fluorinated monoclinic HfO2(001) surface with 7.6 bridging F atoms per nm², Cl atom (bonded to Si, and to Hf of the surface) of intact adsorbed SiMe3Cl, coverage 0.95 per nm²; r2SCAN on r2SCAN+rVV10 geometries (remark: one of several forms of this termination; the surface is metastable, as it has a lower form; at best metastable, as a reacted form is lower); ground-state Bader charge of Cl -0.74 e; final-state Bader charge of Cl, including the core-hole charge -0.01 e; core-hole-induced increase in the adsorbate's Bader electron count (overestimates CT) 0.11
amorphous multicomponent oxide with In, Ga and Zn cations in a mole ratio of 1:2:1, O atom (bonded to 4 In; 2.85 Å from the defect) at an O vacancy holding one H (charge -1; as H on metal; the missing O was bonded to 2 In, 1 Ga and 1 Zn; nearest metals Zn at 1.9 Å, In at 2.3 Å, In at 2.3 Å, Ga at 2.5 Å and In at 3.4 Å); DFT (r2SCAN) (remark: not checked against measurements; a learned potential made the glass; it may ionize in a larger cell; metals trap two of the electrons, and in HSE06 such forms are almost never as stable as charge +1; without the cell's charged background, about 0.2 eV higher per unit of positive charge; with the core hole its sign may differ); O 1s binding energy shift without final-state effects, relative to the O average in the defect-free film 0.11 eV; initial-state O 1s core-level binding energy shift relative to the same atom in the defect-free structure 0.10 eV
rearranged bare β-Si3N4(0001) after chlorine adsorption to a coverage of 4.0 nm⁻², 1.50 nm² cell; r2SCAN+rVV10 (remark: a rebuilt layer, which a real surface needn't reach); vacuum level offset between the modified and unmodified surfaces (modified minus unmodified), referenced to the bulk-like region of the slab 0.16 eV
α-cristobalite SiO2(101) with 4.9 single silanols per nm², etch step (*O)SiF3 + HCl(g) + H2O(g) → *OH + H2O(g) + SiClF3(g) (HCl breaking the last Si-O back bond, with H2O as the proton's relay; once the site has reacted with 2 HF), 1.63 nm² cell; HSE06-D3(BJ)//r2SCAN+rVV10 with a ωB97M-V cluster correction (remark: not checked against measurements; a proton is already shared or passed in the adsorbed state); co-adsorption energy of the two reactant molecules (negative if bound) -1.03 eV
gas-phase abstraction Sb(N(CH3)2)3 + H → Sb(CH3NCH2)(N(CH3)2)2 + H2; PW6B95-D3(BJ)//ωB97X-D3(BJ); ΔH_r(T = 298 K) -62.4 kJ mol⁻¹
4H-carborundum, Ti substitutional on Si, 4H polytype, quasi-cubic (k) Si site, neutral; r2SCAN + T-matrix (remark: not checked against measurements); lowest resonant phonon-scattering frequency, sharp or broad, from the scattering phase shifts 6.3 THz
wurtzite aluminium nitride, B substitutional on Al adjacent to a Li substitutional on Al, charge -1, spin 1/2, about C1 symmetry, nucleus: Al with 4 N at 1.86 to 1.96 Å, 1.96 Å from the atom with the most spin; hybrid DFT (HSE06) (remark: the isotropic part lacks core polarization); a_iso(²⁷Al) -23.8 MHz; axial part b of the aluminum-27 hyperfine interaction (A∥ = A_iso + 2b) 1.01 MHz
gaseous NHCl, name: chlorohydridonitrogen; binary-encounter-Bethe (BEB) theory on G0W0 levels//ωB97X-D3(BJ) (remark: not checked against measurements); electron collisional ionisation rate coefficient in a Maxwellian plasma with kT_e = 2 eV 8.9e-17 m³/s; electron collisional ionisation rate coefficient in a Maxwellian plasma with kT_e = 3 eV 8.7e-16 m³/s; electron collisional ionisation rate coefficient in a Maxwellian plasma with kT_e = 5 eV 6.4e-15 m³/s; electron collisional ionisation rate coefficient in a Maxwellian plasma with kT_e = 10 eV 3.6e-14 m³/s
the product complex of the gas-phase protolysis Ru(MeCp)2 + N2H4 → Ru(NH2NH)(MeCp) + MeCpH, singlet; MeCpH: 1-methylcyclopentadiene; ωB97X-D3(BJ); scissile Ru–C bond distance 2.13 angstrom; Mayer bond order (MBO) of the Ru–C bond cleaved during the reaction 1.44; scissile H–N bond distance 2.80 angstrom; Mayer bond order (MBO) of the H–N bond cleaved during the reaction 0.00; r_Ru–N (bond formed during the reaction) 2.04 angstrom; Ru–N Mayer BO (bond made in the reaction) 1.30
clean Si(001)-2×1, with its top layer of As, reaction Te (adatom) + As (top layer) → Te (top layer) + As (adatom) (incorporation of an adatom), 2.36 nm² cell; r2SCAN+rVV10 (remark: not checked against measurements); ΔE_inc (negative if favourable) 0.92 eV
amorphous In-Ga-Zn oxide (In:Ga:Zn = 1:3:2), O atom (of a hydroxyl; neighbours Ga at 1.88 Å (which has 4 O), In at 2.14 Å (5 O); H at 1.007 Å; 1.01 Å from the defect) at interstitial H (charge +1; as a hydroxyl; nearest metals Ga at 2.4 Å, In at 2.7 Å, In at 2.7 Å, Ga at 3.0 Å and Zn at 3.3 Å), 1 eV broadening, energy scale calibrated to ZnO's measured peak; r2SCAN with a full core hole (remark: such values missed their lab check; a learned potential made the glass); O K-edge XANES onset energy at σ = 0.25 Mb 533.45 eV; intensity-weighted mean energy of the O K-edge absorption (528–548 eV) 539.72 eV; energy position of peak 1 of 3 in the O K-edge X-ray absorption near-edge structure 534.5 eV; absorption peak position E_peak at the O K edge (peak 2 of 3) 537.7 eV; photon energy at the 3rd of 3 O K-edge absorption maxima 539.6 eV
extra O atom at an interstitial site near the amorphous HfO2/amorphous InGa3Zn2O8 interface, 0.7 Å into the amorphous HfO2 from interface 1, bonded to 2 O at charge +2, bonded to 2 Hf + 2 Zn at charge -2; HISS (remark: one site in one model; a metastable level in HSE06; includes a wider rearrangement of the stack; the same calculation in HSE06 missed its lab check); E_t − E_v (-1/-2), a-InGa3Zn2O8 2.06 eV
amorphous multicomponent oxide with In, Ga and Zn cations in a mole ratio of 10:1:1, O atom (bonded to 3 In and 1 Zn; 3.15 Å from the defect) at interstitial H (charge +1; as a hydroxyl; nearest metals In at 2.7 Å, In at 2.7 Å, In at 2.9 Å, Zn at 3.1 Å and In at 3.1 Å); DFT (r2SCAN) (remark: such values missed their lab check; a learned potential made the glass); ¹⁷O C_Q 3.60 MHz; EFG tensor asymmetry 0.27
Zr_Co in CoSi2(110) (Co/Si-terminated, site depth 3.8 Å), Zr relaxes off the site; BEEF-vdW on rescaled rev-vdW-DF2 geometries (remark: the same calculation in rev-vdW-DF2 missed its lab check on pure metals); substitution energy of Zr for Co relative to solid Zr and ferromagnetic bulk Co 1.97 eV
SiH4* scission to SiH3* + H* on Si-terminated PtSi (011) (axis convention b < a < c) precovered by 17.7 Pt nm⁻², 1.58 nm² cell; harmonic transition-state theory on rev-vdW-DF2 (remark: this method missed its lab check on clean surfaces' barriers; a bond is so stretched that an adsorbate may be little more than its pieces; the saddle has no imaginary mode on a rigid slab); log10(k_rev/s⁻¹) at 300 °C, per site at unit coverages -3.8
(100) face of VN with no adsorbed species, recoil ejection of V from the surface, kick along the outward normal to the V atom, which has 5 V-N bonds to the surface and lies 0.33 Å below the highest atom, 0.67 nm² cell at 0 K; r2SCAN+rVV10 on r2SCAN geometries (remark: not checked against measurements; r2SCAN probably overstates the slab's magnetism; the free atom's calculated spin isn't the real one's); frozen-geometry removal energy E_rem of neutral V 8.34 eV
cubic indium monophosphide [F-43m, #216], Ru substitutional on In, charge +1; DFT (r2SCAN) (remark: such values missed their lab check, which had only other elements; one k-point can split like atoms by about 0.3 eV); initial-state chemical shift of the P 2p binding energy with respect to the defect-free host, averaged over 4 atoms located 2.3 Å from the center of the defect 0.70 eV; initial-state chemical shift of the In 3d binding energy with respect to the defect-free host, averaged over 11 atoms located 4.1 Å from the center of the defect 0.27 eV
diamond cubic elemental silicon [Fd-3m, #227], substitutional As adjacent to substitutional S, charge +1, C3v symmetry, atom: the defect's S, with 3 Si as neighbours; DFT (r2SCAN); highest local vibrational mode (LVM) frequency with only this atom allowed to move 315 cm⁻¹; middle principal Einstein frequency of the atom with the rest of the lattice held fixed 311 cm⁻¹; lowest principal Einstein frequency of the atom with the rest of the lattice held fixed 153 cm⁻¹; ω_E (stiffest axis, all other atoms clamped, 64-site cell, 1 k-point) 316 cm⁻¹
Al(CH3)3I* → Al(CH3)2I* + CH3* on the Al/Cu-terminated η2-CuAl(001) surface, indexed with b < c < a; r2SCAN+rVV10//rev-vdW-DF2 (remark: the same calculation in rev-vdW-DF2 missed its lab check); transition-state energy relative to the adsorbed reactant 0.46 eV
sinoite (disilicon dinitride oxide), B substitutional on Si, net spin 1 μB at charge 0 and 0 μB at charge -1; HISS (remark: such barriers missed their lab check, and real ones can be far lower); activation barrier for capture of a hole at charge -1, Marcus model 0.03 eV
Ga2O3 (gallium sesquioxide) [R-3c, #167], corundum-type structure, in shear on (0001) along [1-100], other stresses relaxed; DFT (r2SCAN); relative volume change at 15.8% shear strain 2.2 %; relative volume change at 17.5% shear strain 2.8 %; relative volume change at 21% shear strain 4.3 %; relative volume change at 24.5% shear strain 5.9 %; relative volume change at 28% shear strain 7.8 %
rhombohedral lanthanum aluminium oxide, Hf substitutional on Al adjacent to H in an interstitial position, charge +1, C1 symmetry, local vibrational mode: the 3rd highest of 4; PBEsol at r2SCAN's lattice (remark: its lab check passed, but had no case like this; may depend on the cell's size and k-points); harmonic wavenumber ν̃ 831 cm⁻¹
amorphous multicomponent oxide with In, Ga and Zn cations in a mole ratio of 4:2:3, O vacancy holding one H (charge -1; with two electrons trapped on metals); DFT (r2SCAN) (remark: not checked against measurements; a learned potential made the glass; without the cell's charged background, about 0.2 eV higher per unit of positive charge; with the core hole its sign may differ; most sites may ionize in a larger cell; some sites include a lasting rearrangement of the glass; most sites are probably less stable than at charge +1); initial-state O 1s core-level shift (CLS) in binding energy versus the same atoms in the pristine host, averaged first over O within a 4 Å radius of the defect and then over 23 defect sites -0.05 eV; initial-state O 1s core-level shift (CLS) in binding energy, averaged over O within a 4 Å radius of the defect versus the same atoms in the pristine host, lowest among 23 defect sites -0.15 eV; O 1s core-level shift ΔE_B in the initial-state approximation, averaged over all O within 4 Å of the defect and referenced to those atoms without the defect (highest value among 23 sites) 0.13 eV
reaction in water of the H2F3⁻ anion with the silicon nitride model compound Si(OH)F2-NHSiH3 to break the Si–N bond, 3 further explicit waters, etchant at 1 mol/L, associative path; r2SCAN-D4/SMD//B3LYP-D4 (remark: this method missed its lab check; no saddle was found, so a constrained structure stands in for it); relative Gibbs energy of TS3 (Si-N scission, 25 °C, separated reactants = 0) -15.0 kJ mol⁻¹